First-principles data

Compound & Case & Functional & Remark & Result \\
\hline
O-site F dopant in amorphous InGaZnO (In/Ga/Zn = 1/4/1) & mean over sites, EF = E_CBM, vs. ½F2 and ½O2 & HISS & a learned potential made the glass; not checked against measurements & formation energy (charge +1) 0.00 eV \\
H_i in amorphous Ga2O3 & site average, EF at the conduction-band edge, referenced to ½H2 & DFT (r2SCAN) & a learned potential made the glass; not checked against measurements & formation energy (charge +1) -0.04 eV; formation energy (charge -1) 0.51 eV; formation energy (charge -1, counting only the hydride at -1) 0.74 eV \\
SiH2I on the mixed nickel/silicon-terminated NiSi (111) surface & - & rev-vdW-DF2 & this method missed its lab check & formation energy (against SiH4(g), HI(g) and H2(g)) -1.83 eV \\
cyclo-CH2CH2CH2CH2CH2CH adsorbed on Ru(10-15) & - & r2SCAN+rVV10//rev-vdW-DF2 & the same calculation in rev-vdW-DF2 missed its lab check & formation energy (against CH4(g) and H2(g)) 3.60 eV \\
one added water molecule (whole or as two hydroxyls) in amorphous In-Ga oxide (In:Ga = 2:1) & at a site beside a void where it rests at charge 0 as a whole molecule, with O bonded to In at 2.39 Å, Fermi level at the conduction band minimum, against water vapour & HSE06 (relaxed in HSE06) & a learned potential made the glass; not checked against measurements, and a related check on crystals missed; without dispersion; one site in one model & formation energy (charge 0) -0.36 eV \\
SiH2 on the Si-terminated (111) surface of NiSi2 & - & optB88-vdW//rev-vdW-DF2 & the same calculation in rev-vdW-DF2 missed its lab check & formation energy (against SiH4(g) and H2(g)) -0.25 eV \\
adsorbed MoCl on Mo(110) with preadsorbed I at 6.2 atoms/nm² & lateral cell area: 1.12 nm² & optB88-vdW//rev-vdW-DF2 & the same calculation in rev-vdW-DF2 missed its lab check on clean surfaces & formation energy (against Mo(s), HCl(g) and H2(g)) -0.23 eV; change in adsorption energy from the clean surface (positive if weaker) 0.64 eV \\
interstitial C near the interface of SiO2 on the polar faces of 4H-SiC & 3.3 Å into the amorphous SiO2 from interface 1, the Si face, (0001), of 4H-SiC against SiO2, bonded to 1 O + 1 Si at charge +2, bonded to 1 O + 2 Si at charge -2, Fermi level at the VBM of 4H-SiC, against graphite & DFT (r2SCAN) & one site in one model; not checked against measurements & formation energy (charge +1) 4.53 eV \\